Calculated properties

Ca2Pd2CuGe3 (Pm) by vdW-DF2 => density of states within about 0.4 eV of the Fermi energy 0.557 states/eV per atom